First-principles data

[PBEsol] Zn-Mo co-doped wurtzite GaN with 12.5% Zn and 4.17% Mo on the cation sites, stress-free, one quasi-random Ga40Zn6Mo2N48 cell (remark: not checked against measurements; the gap is narrow, which makes responses unsure): thickness coupling coefficient kt² = 1.5 %
[PBE0-D3(BJ)//ωB97X-D3(BJ)] gas-phase dissociation Ge(tBu)Cl3 → GeCl3 + tBu (remark: not checked against measurements): bond dissociation energy at 0 K = 2.95 eV
[optB88-vdW//rev-vdW-DF2] conversion of the ring species cyclo[C(CH2CH2)CH(O)CHCHCHCH]* to cyclo[C(CH2CH)CH(O)CHCHCHCH]* with release of H* onto Ru(10-11) (remark: the same calculation in rev-vdW-DF2 missed its lab check): barrier height from the adsorbed reactant to the transition state = 0.33 eV
[ωB97M-V without VV10//ωB97X-D3(BJ)] gaseous GaF(OH), name: fluoro(hydroxo)gallium: dipole moment μ = 3.48 D
[PBEsol] ZrSi2 (Cmcm, #63), interstitial H (H_i) (remark: not checked against measurements): ΔE_f relative to the most stable H site (Zr-rich limit set by E_f = 0 for a native defect) = 0.95 eV, ΔE_f relative to the most stable H site (Si-rich limit set by E_f = 0 for a native defect) = 0.36 eV, relative formation energy of H (most stable site = 0) at chemical potentials midway between the two limits = 0.04 eV
[scalar-relativistic PBE0] free pair of neutral aluminum and potassium atoms, lowest electronic state found, spin-unrestricted (remark: unlike r2SCAN's): N_α − N_β at R = 0.15 Å = 0.00, N_α − N_β at R = 0.5 Å = 2, N_α − N_β at R = 0.6 Å = 2, N_α − N_β at R = 0.7 Å = 2, N_α − N_β at R = 0.8 Å = 2
[PBE0-D3(BJ)//ωB97X-D3(BJ)] gas-phase dissociative electron attachment e⁻ + Htriaz → (CH3)2CHNNNH + iPr⁻, parent molecule: 1,3-diisopropyltriazene (remark: not checked against measurements): thermochemical reaction threshold ΔE(0 K) = 3.45 eV
[HSE06 + Boltzmann transport with a constant relaxation time] CaZn2Ge2 (I4/mmm, #139), r2SCAN structure (remark: the same calculation in r2SCAN missed its lab check on Hall coefficients for a constant mean free path; a component's sign depends on the scattering that is assumed): ordinary R_H at 295 K (H ∥ a, low-field limit, negative if electron-like) = 5.84 ×10⁻¹⁰ m³/C, weak-field ordinary Hall constant at 295 K for a c-axis field (positive if hole-like) = 2.23 ×10⁻¹⁰ m³/C, ordinary Hall effect (OHE) coefficient averaged over orientations at 295 K (weak field, negative for electrons) = 4.64 ×10⁻¹⁰ m³/C
[r²SCAN+rVV10] hydroxylated m-HfO2(001) (7.6 μ-OH per nm²), band of the umbrella of CH3 bonded to Si (3 modes per cell) at the reacting site after the step O-H* + SiMe3(NMe2) → O-SiMe3* + HNMe2, 1.1 nm² cell (remark: not checked against measurements; the product may have lower forms): integrated IR absorption intensity per cell, polarised along the surface normal = 20 km/mol
[LAK on r²SCAN geometries] amorphous In-Ga-Zn oxide (In:Ga:Zn = 1:3:2), O atom (bonded to 2 Ga and 1 Zn; 3.45 Å from the defect) at an O vacancy (charge +2; the missing O was bonded to 3 Ga; nearest metals Ga at 2.3 Å, Ga at 2.6 Å, Ga at 2.8 Å, Ga at 2.8 Å and Zn at 2.9 Å) (remark: such values missed their lab check; a learned potential made the glass): C_Q(¹⁷O) = 4.19 MHz
[r²SCAN + Landauer transport] S at the Σ5 (210)[001] symmetric tilt grain boundary in fcc Cu, substituting for Cu, 1.17 solute atoms per nm² (remark: this method missed its lab check on pure metals' clean boundaries): solute-induced increase in specific grain boundary resistance = 0.179 fΩ m², area-normalized resistance = 0.321 fΩ m², mean electron reflection probability = 27.1 %, ballistic Landauer conductance per unit area = 0.8439 ×10¹⁵ S/m²
[r²SCAN+rVV10] hydrogenated a-SiC containing 42 atom % H (Si40C44H60 supercell), one HCl molecule, at one cell's bottleneck, in a ring of 10 Si and 10 C atoms, centred 1.63 Å from the nearest atom of the undisturbed glass, closest contact H to H 1.46 Å (remark: not checked against measurements; the glass is a bond-switching model; for the intact gas, which may also react with the glass): permeation activation energy E_P (maximum along the most favorable pathway through the glass, measured from the free gas) = 2.15 eV, diffusion barrier (highest point on the lowest-barrier path through the glass, relative to the lowest-energy site) = 2.68 eV, ΔZPE (permeation barrier) = 0.07 eV
[rev-vdW-DF2//r²SCAN+rVV10] otherwise H-covered Si0.75Ge0.25(001)-2×1, strained to the lattice of Si (−1.0%), reaction Si2H6(g) → SiH3* + SiH3* (dissociative adsorption) at the two atoms of one dimer (bare Si and bare Si), 2.36 nm² cell (remark: not checked against measurements; one random arrangement of the alloy): adsorption energy prior to reaction, negative for binding = -0.41 eV, reaction energy ΔE, separated reactants → product = -2.45 eV
[HSE06] MgO (Fm-3m, #225), S substitutional on O (SO), net spin 0 μB at charge +4 and 1 μB at charge +3 (remark: one charge is never the lowest (negative U); an unsure charge correction; such values missed their lab check): E(q = +3, R_eq of q = +4) − E(q = +3, R_eq of q = +3) = 3.12 eV
[optB88-vdW//r²SCAN+rVV10] bare W(110), tricarbonyl(trimethylenemethane)ruthenium adsorbed on a full inhibitor layer of trimethoxy(propyl)silane (bound by Si(nPr)(OMe)3 → SiC5H13O2* + CH2O* + ½ H2; 2.0 per nm²), 1.48 nm² cell (remark: not checked against measurements): non-dissociative adsorption energy (negative if bound) = -0.85 eV
[r²SCAN+rVV10//rev-vdW-DF2] decomposition of adsorbed Al(CH3CH(CH3)O)(CH3) to adsorbed Al(CH3) and CH3CH(CH3)O fragments on the Al-terminated (110) surface of γ-TiAl (remark: this method puts whole depositions too far uphill; the slab's lower magnetic state isn't used): reaction energy for separately adsorbed reactants and products = 0.21 eV
[r²SCAN on r²SCAN+rVV10 geometries] hydroxylated α-Al2O3(0001) (15.3 bridging OH/nm²), Si atom (in C2H7OSi; bonded to O and 2 C, and to O of the surface) of the adsorbed product of the step O-SiMe2(NMe2)* + H2O → O-SiMe2(OH)* + HNMe2 (earlier: SiMe2(NMe2)2 binds at O-H and loses NMe2 as HNMe2), coverage 0.73 per nm² (remark: the product may have lower forms): Q_Bader of Si (ground state) = 3.00 e, Bader charge of Si with the core hole (hole charge included) = 2.63 e, screening electrons gained by the adsorbate with the core hole (Bader count, which overstates charge transfer) = 0.27
[transition-state theory with Eckart tunneling on ωB97M-V//ωB97X-D3(BJ)] the gas-phase oxidative addition IrCp(CO) + CH3OH → IrH(CH3O)Cp(CO) (remark: this method missed its lab check on rates; needs a change of spin, so may be far slower; overstated, as the saddle lies below the reactants; may be far slower at low pressure; a path in another spin may be far faster; strong spin-orbit coupling is left out): base-10 logarithm of the bimolecular rate constant in cm³ molecule⁻¹ s⁻¹ for the singlet path at 100 °C in the high-pressure limit = -10.9, base-10 logarithm of the bimolecular rate constant in cm³ molecule⁻¹ s⁻¹ for the singlet path at 200 °C in the high-pressure limit = -11.8, base-10 logarithm of the bimolecular rate constant in cm³ molecule⁻¹ s⁻¹ for the singlet path at 300 °C in the high-pressure limit = -12.4, base-10 logarithm of the bimolecular rate constant in cm³ molecule⁻¹ s⁻¹ for the singlet path at 400 °C in the high-pressure limit = -12.8
[ωB97M-V//ωB97X-D3(BJ)] removal of a neutral CO fragment from Fe(C2H4)(CO)3⁺ in vacuum to leave Fe(C2H4)(CO)2⁺ (remark: not checked against measurements; far from the other functionals; a ground state's spin is unsure): dissociation energy D_0 = 0.92 eV
[RPBE//rev-vdW-DF2] the reaction SiH2Cl2* → SiHCl2* + H* on Si-terminated C49-TiSi2(021) (axes a < c < b) (remark: no saddle was found on the path): energy of the highest point on the proposed path relative to the gas-phase reactant = 0.39 eV
[HSE06] V_N near the interface of coherently strained Al0.25Ga0.75N on GaN(0001), 1.0 Å into the Al0.25Ga0.75N from interface 1, the Ga face, (0001), of GaN against Al0.25Ga0.75N, total charge +2, reaction: H in the N vacancy → the vacancy + H on a nearby anion (remark: one path at one site in one model; not checked against measurements): E_TS − E_IS = 2.38 eV
[PBEsol] Ta (Im-3m, #229), [1-10]-oriented step edge on the (110) face, unreconstructed, one layer high, from the vicinal (5 5 -2) surface with terraces 8.2 Å wide, for the Ta atom with 7 neighbours within 3.41 Å: outward displacement from the bulk position normal to the vicinal surface = -0.32 Å, mean bond strain with respect to the bulk crystal = -4.9 %, mean energy of the filled d states (E_F set to zero) = -1.44 eV
[PBEsol] (0001)-oriented β-Si3N4 with 6.0 NH2 and 6.0 NH surface species per nm², band of the rock of CH3 bonded to N (mixed with the rock of CH3 bonded to C; the higher in wavenumber of 2 such; 3 modes per cell) at the reacting site after the step N-H* + Hf(NEtMe)4 → N-Hf(NEtMe)3* + HNEtMe, 1.5 nm² cell (remark: not checked against measurements; the product may have lower forms; rough, from few k-points): sum of the two in-plane components of the infrared intensity per cell = 240 km/mol
[r²SCAN] WSi2 (I4/mmm), C11b structure, in shear on (011) along [100], other stresses relaxed: deformation energy (1.4% strain in shear) = 1.8 meV per atom, deformation energy (3.5% strain in shear) = 11.2 meV per atom, deformation energy (7% strain in shear) = 44.0 meV per atom, deformation energy (10.5% strain in shear) = 96.8 meV per atom, deformation energy (14% strain in shear) = 166.7 meV per atom
[r²SCAN+rVV10//rev-vdW-DF2] adsorbed SiCl2 on the Si-terminated (011) surface of MnP-type RhSi (axis convention b < a < c) (remark: the same calculation in rev-vdW-DF2 missed its lab check on binding energies): adsorption Gibbs free energy ΔG_ads(T, p) at T = 200 °C and p = 10 Pa, harmonic approximation = -1.79 eV, adsorption Gibbs free energy ΔG_ads(T, p) at T = 300 °C and p = 10 Pa, harmonic approximation = -1.53 eV, adsorption Gibbs free energy ΔG_ads(T, p) at T = 400 °C and p = 10 Pa, harmonic approximation = -1.28 eV
[r²SCAN+rVV10] amorphous organosilica (SiCOH) with a quarter of its siloxane linkages replaced by Si-CH2-Si (represented by Si32C16O48H32), one Kr atom, at one cell's lowest site, centred 2.76 Å from the nearest atom of the undisturbed glass, closest contact Kr to H 2.89 Å, at rest (remark: the glass is a bond-switching model): Bader atomic charge Q(Kr) = 0.01 e, largest single-atom displacement of the glass network = 0.17 Å, strain energy of the glass network = 0.01 eV
[r²SCAN-D4//ωB97X-D3(BJ)] gas-phase dissociative electron attachment e⁻ + pyridazine → C4H3N2⁻ (SMILES [c]1ccnnc1) + H (remark: not checked against measurements): thermochemical reaction threshold ΔE(0 K) = 2.92 eV
[scalar-relativistic MP2] free pair of neutral cobalt and mercury atoms, lowest electronic state found, relative to the separate atoms (remark: not checked against measurements): interatomic potential at 0.8 Å = 454.1 eV, interatomic potential at 1.2 Å = 73.85 eV, interatomic potential at 1.3 Å = 48.74 eV, interatomic potential at 1.4 Å = 32.32 eV, interatomic potential at 1.8 Å = 5.417 eV, interatomic potential at 2 Å = 1.828 eV
[r²SCAN+rVV10] WF6 on an unsupported h-BN monolayer, coverage 0.74 per nm², intact (remark: not checked against measurements): adsorption energy (negative if bound) = -0.28 eV
[LDA] layered hexagonal (held flat) GaN with B on 4.17% of the cation sites, clamped to the wurtzite phase's (0001) plane at +3% biaxial strain, one quasi-random Ga46B2N48 cell (remark: not checked against measurements): relative energy with respect to the wurtzite film = 421.9 meV per formula unit
[PBEsol] Cu_Al at the (211) twin boundary in θ-CuAl2, one antisite atom per 0.74 nm² (remark: not checked against measurements): minimum segregation energy over all sites, relative to a substitutional site in bulk CuAl2 (negative if bound) = -0.46 eV
[scalar-relativistic ωB97M-V] free pair of neutral niobium and barium atoms, lowest electronic state found, relative to the separate atoms (remark: not checked against measurements): interatomic potential at 2.4 Å = -0.350 eV, interatomic potential at 2.6 Å = -0.825 eV